| formula | case | functional | remark | result |
|---|---|---|---|---|
| gaseous Si(CH3)3(OCH(CH2N(CH3)2)(CH3)) | - | ωB97X-D3(BJ) | - | dipole moment 1.81 D |
| gaseous RhI3 | - | ωB97X-D3(BJ) | - | dipole moment 1.63 D |
| gaseous Ni(SiHCl2)Cl | - | ωB97X-D3(BJ) | - | dipole moment 3.37 D |
| gaseous C16H48SeSi8 (SMILES C[Si](C)(C)[Si]1([Si](C)(C)C)[Se][Si]([Si](C)(C)C)([Si](C)(C)C)[Si](C)(C)[Si]1(C)C) | from the crystal with space group P2/c, 2 formula units per primitive cell | rev-vdW-DF2 | - | dipole moment 1.76 D; mean Se-Si bond length 2.349 Å; mean Si-C bond length 1.892 Å; mean Si-Si bond length 2.359 Å |
| gaseous Ta(NH2)4F | - | ωB97X-D3(BJ) | - | dipole moment 2.87 D |
| gaseous Pt(SiHCl2)(CH3)(cod) | cod: 1,5-cyclooctadiene | ωB97X-D3(BJ) | - | dipole moment 6.90 D |
| gaseous OsF6 | from the crystal with space group Pnma, 4 formula units per primitive cell | rev-vdW-DF2 | a free molecule's electronic state is unsure | dipole moment 0.00 D; lowest harmonic wavenumber 166 cm-1; mean Os-F bond length 1.868 Å |
| gaseous W(GeH2F)F5 | - | ωB97X-D3(BJ) | - | dipole moment 1.55 D |
| gaseous C12H28GeN2S2Se (SMILES CN(C)CC(C)(C)[S][Ge]1([Se-])[S]C(C)(C)C[N+]1(C)C) | from the crystal with space group P21/c, 4 formula units per primitive cell | rev-vdW-DF2 | - | dipole moment 3.39 D; mean Ge-Se bond length 2.257 Å; mean Ge-S bond length 2.275 Å; mean Ge-N bond length 2.315 Å |
| gaseous Pt(CH3)2Cl2(CO) | - | ωB97X-D3(BJ) | - | dipole moment 1.73 D |
| gaseous Al(OH)Cl2 | - | ωB97X-D3(BJ) | - | dipole moment 1.69 D |
| gaseous AsMe2(SiMe3) | name: dimethyl(trimethylsilyl)arsine | ωB97M-V without VV10//ωB97X-D3(BJ) | - | dipole moment 1.17 D |
| gaseous Nb(iPr)Cl4 | name: tetrachloro(isopropyl)niobium | ωB97M-V without VV10//ωB97X-D3(BJ) | - | dipole moment 2.58 D |
| gaseous Hg(S2CNMe2)2 | from the crystal with space group C2/c, 2 formula units per primitive cell | rev-vdW-DF2 | - | dipole moment 0.06 D; lowest harmonic wavenumber 7 cm-1; mean Hg-S bond length 2.598 Å |
| gaseous MoCl5, the monomer of Mo2Cl10 | from the crystal with space group P21/c, 4 formula units per primitive cell | rev-vdW-DF2 | - | dipole moment 0.58 D; lowest harmonic wavenumber 50 cm-1 |
| gaseous RuO(CO)3 | - | ωB97X-D3(BJ) | - | dipole moment 2.77 D |
| gaseous AlCl2(hmds) | name: (bis(trimethylsilyl)amido)dichloroaluminium | ωB97M-V without VV10//ωB97X-D3(BJ) | - | dipole moment 2.80 D |
| gaseous Zr(C5H9N2)4 (C5H9N2 has SMILES CC(=N)C=C(C)[NH-]) | from the crystal with space group P21/c, 8 formula units per primitive cell | rev-vdW-DF2 | - | dipole moment 0.00 D; mean Zr-N bond length 2.300 Å |
| gaseous Ta(CH3S)Br4 | - | ωB97X-D3(BJ) | - | dipole moment 2.12 D |
| gaseous Pt(MeCp)(CH3)F2 | - | ωB97X-D3(BJ) | - | dipole moment 7.55 D |
| gaseous WO(Si(CH3)3(O))Cl3 | - | ωB97X-D3(BJ) | - | dipole moment 4.68 D |
| gaseous Ru(Si(OH)3)(EtCp) | - | ωB97X-D3(BJ) | - | dipole moment 1.15 D |
| gaseous LaH(tBu)2 | name: bis(tert-butyl)hydridolanthanum | ωB97M-V without VV10//ωB97X-D3(BJ) | - | dipole moment 3.14 D |
| gaseous Mo(PH2)F5 | - | ωB97X-D3(BJ) | - | dipole moment 2.41 D |